Computed values

* c-Zr3N4 (I-43d): r²SCAN softest optical mode frequency at q = 0 (negative if unstable) 126.6 cm⁻¹, mean κ_lat (T = 300 K) 7.820 W/(m K), mean κ_lat of the monoisotopic crystal at room temperature 7.944 W/(m K)
* BiVBaO6 (P312, No. 149): r2SCAN+D3(BJ)-ATM softest optical mode frequency at q = 0 (negative if unstable) -69.23 cm⁻¹, orientationally averaged electronic relative permittivity εr,∞ 5.236, orientationally averaged refractive index in the long-wavelength limit 2.288
* beta-cristobalite SiO2 (I-42d), +3.6% shear strain between [110] and [001]: r²SCAN softest optical mode frequency at q = 0 (negative if unstable) 129.2 cm⁻¹, mean κ_lat (T = 300 K) 11.00 W/(m K), basal-plane (⊥ c) lattice thermal conductivity at room temperature 11.28 W/(m K), mean κ_lat of the monoisotopic crystal at room temperature 11.02 W/(m K) [measured: unstrained SiO2 (amorphous, fused silica): thermal conductivity = 1.4 W/(m K) (bulk); unstrained SiO2 (phase not stated): thermal conductivity = 6.21 W/(m K) (single crystal, in the basal plane, 300 K)]
* MgHg3S2Te2 (Pm): SevenNet-l3i5 (machine-learned potential) softest optical mode frequency at q = 0 (negative if unstable) 12.66 cm⁻¹
* zirconium trisulfide (ZrS3) (P2_1/m, No. 11), [100] axis strained by +2%, remaining dimensions unchanged: GFN1-xTB (tight binding) (remark: doubtful: it relaxed to a cell whose proportions differ from the given one's by over 8%) softest optical mode frequency at q = 0 (negative if unstable) 76.80 cm⁻¹
* ScMoV4 (F-43m): r²SCAN softest optical mode frequency at q = 0 (negative if unstable) 85.51 cm⁻¹
* AlCdPSe (R3m, No. 160): GGA-PBEsol softest optical mode frequency at q = 0 (negative if unstable) 59.20 cm⁻¹, orientationally averaged electronic relative permittivity εr,∞ 8.026, orientationally averaged refractive index in the long-wavelength limit 2.833
* Sn4S2Se5Te (P3m1, No. 156): rVV10 softest optical mode frequency at q = 0 (negative if unstable) 15.48 cm⁻¹
* Pt2In2Sn (P-3m1): GGA-PBEsol softest optical mode frequency at q = 0 (negative if unstable) 51.66 cm⁻¹, phonon resistivity ρph perpendicular to c at room temperature 18.97 μΩ cm, e-ph resistivity at room temperature (I ∥ c) 53.36 μΩ cm, electron-phonon coupling parameter 0.418, electronic MFP λe (T = 300 K) 8.926 nm
* Y2S2Se (Immm, No. 71), [010], [100] shear strain component = +6.75%: GGA-PBEsol softest optical mode frequency at q = 0 (negative if unstable) 57.58 cm⁻¹
* LaMg2Cu2 (I4/mmm): DFT-LDA softest optical mode frequency at q = 0 (negative if unstable) 103.8 cm⁻¹
* C4S6 (P21/c): HSE06+D3(BJ) softest optical mode frequency at q = 0 (negative if unstable) 53.86 cm⁻¹
* tungsten(III) chloride (WCl3) (R-3c, No. 167): r²SCAN (remark: doubtful: a missing or small moment may come from starting with too little spin, or none) softest optical mode frequency at q = 0 (negative if unstable) 89.38 cm⁻¹
* GaLiSSe (I2_12_12_1, No. 24), biaxial ε∥ = -3%, (010) plane: PBEsol+D3 softest optical mode frequency at q = 0 (negative if unstable) 78.85 cm⁻¹
* ordered CdSe0.6Te0.4 (Imm2, No. 44), biaxial ε∥ = +0.8%, (010) plane: bond-order (force field) softest optical mode frequency at q = 0 (negative if unstable) 44.39 cm⁻¹
* rhombohedral BaTiO3 (R3m), +2.4% biaxial strain in the (0001) plane: GGA-PBEsol softest optical mode frequency at q = 0 (negative if unstable) 138.4 cm⁻¹